{"compound": "hydroxylated wurtzite ZnO(0001) (5.6 bridging OH/nm²)", "system": "surface Zn atom (bonded to 4 O; 1.3 Å below the adsorbate-free surface's top heavy atom; one of 3 alike) beside the adsorbed product of the step O-H* + InEt3 → O-InEt2* + C2H6, 0.92 nm⁻² coverage", "method": "r2SCAN ΔSCF on r2SCAN+rVV10 geometries", "remark": "its lab check passed, but had no case like this; the slab has an unscreened polarization field; the product may have lower forms", "final-state component of the Zn 2p3/2 CLS (referenced to the substrate line) [eV]": 0.19}